formula  symmetry  case  functional  surface energy γ [J/m2]
monoclinic Cd2Mg2S3Se  Cm, monoclinic  (010) surface, 6.2 Å film  hybrid DFT (HSE06)  0.46
rhombohedral Zn2Cd3S2Se3  R3m, rhombohedral  (11-20) surface, 6.1 Å film  DFT (PBEsol)  0.37